First-principles data

compound	symmetry	system	method	specific surface energy [J m⁻²]
B2 nickel monoaluminide(110) surface	No. 221	10.1 Å thick film	PET-OMat-S (machine-learned potential)	1.6